DFT results

α-quartz SiO2 [P3221], Fe on Si's site by DFT-r2SCAN => on-site magnetic moment of Fe in the -1 charge state, integrated over the PAW sphere 4.08 Bohr magnetons, on-site magnetic moment of Fe in the -2 charge state, integrated over the PAW sphere 3.60 Bohr magnetons
wurtzite GaN [P63mc], interstitial Fe by DFT-r2SCAN (remark: a lower state may be missing) => on-site magnetic moment of Fe in the +1 charge state, integrated over the PAW sphere 2.67 Bohr magnetons, on-site magnetic moment of Fe in the 0 charge state, integrated over the PAW sphere 1.87 Bohr magnetons
ZrO2 [P42/nmc], interstitial Fe by DFT-r2SCAN (remark: a lower state may be missing) => on-site magnetic moment of Fe in the +4 charge state, integrated over the PAW sphere 1.71 Bohr magnetons, on-site magnetic moment of Fe in the +3 charge state, integrated over the PAW sphere 0.94 Bohr magnetons, on-site magnetic moment of Fe in the +1 charge state, integrated over the PAW sphere 2.89 Bohr magnetons, on-site magnetic moment of Fe in the 0 charge state, integrated over the PAW sphere 2.26 Bohr magnetons
ordered Ga₀.₁₂₅Al₀.₈₇₅N [Cm], interstitial iron atom, an ordered alloy by DFT-r2SCAN (remark: a lower state may be missing) => on-site magnetic moment of Fe in the +1 charge state, integrated over the PAW sphere 2.62 Bohr magnetons, on-site magnetic moment of Fe in the 0 charge state, integrated over the PAW sphere 1.84 Bohr magnetons, on-site magnetic moment of Fe in the -1 charge state, integrated over the PAW sphere 1.08 Bohr magnetons